Task: estimate the r²SCAN result for MgAu₄ZnAl₂ intermetallic (R3̄m).
Answer: Au–Zn nearest-neighbor distance 2.70 Å, Au–Al nearest-neighbor distance 2.73 Å and Mg–Au nearest-neighbor distance 2.78 Å

Q: What does r²SCAN give for YScMg2Ag4 (R-3m)?
A: The Sc–Ag nearest-neighbor distance is 2.85 Å, the Mg–Ag nearest-neighbor distance is 2.87 Å and the Y–Ag nearest-neighbor distance is 3.00 Å.

Q: What does r²SCAN give for Zr₂FeIr intermetallic (P4/mmm)?
A: The Zr–Fe nearest-neighbor distance is 2.78 Å and the Zr–Ir nearest-neighbor distance is 2.85 Å.

Task: estimate the r²SCAN result for Li3TiPt4 (I4/mmm).
Answer: Li–Pt nearest-neighbor distance 2.54 Å and Ti–Pt nearest-neighbor distance 2.61 Å

Q: What does r²SCAN give for MnGeOSe (P21/c)?
A: The Ge–O nearest-neighbor distance is 1.82 Å, the Mn–O nearest-neighbor distance is 1.98 Å and the Ge–Se nearest-neighbor distance is 2.45 Å.

Task: estimate the r²SCAN result for lithium rhodium oxide (Li₅Rh₃O₈) (P1̄).
Answer: Rh–O nearest-neighbor distance 1.99 Å and Li–O nearest-neighbor distance 2.05 Å

Q: What does r²SCAN+U give for Sr3YNi2O8 (Amm2)?
A: The Ni–O nearest-neighbor distance is 1.89 Å, the Y–O nearest-neighbor distance is 2.33 Å and the Sr–O nearest-neighbor distance is 2.41 Å.

Q: What does r²SCAN give for SrMg₂Al₉ intermetallic (R3̄m)?
A: The smallest aluminum–aluminum separation d_min is 2.69 Å, the Mg–Al nearest-neighbor distance is 3.13 Å and the Sr–Al nearest-neighbor distance is 3.21 Å.

Task: estimate the r²SCAN result for Y5RuZn4 (P4/mmm).
Answer: Y–Ru nearest-neighbor distance 2.97 Å and Y–Zn nearest-neighbor distance 3.06 Å

Q: What does r²SCAN give for HfZrGe4 (Amm2)?
A: The smallest germanium–germanium separation d_min is 2.58 Å, the Hf–Ge nearest-neighbor distance is 2.76 Å and the Zr–Ge nearest-neighbor distance is 2.78 Å.

Task: estimate the r²SCAN+rVV10 result for C₅H₆N₂O₂ (Ibam).
Answer: H–N nearest-neighbor distance 1.04 Å, C–H nearest-neighbor distance 1.08 Å, C–O nearest-neighbor distance 1.23 Å and C–N nearest-neighbor distance 1.36 Å

Task: estimate the r²SCAN result for lutetium zirconium oxide (Lu₄Zr₃O₁₂) (P1̄).
Answer: Zr–O nearest-neighbor distance 2.06 Å and Lu–O nearest-neighbor distance 2.15 Å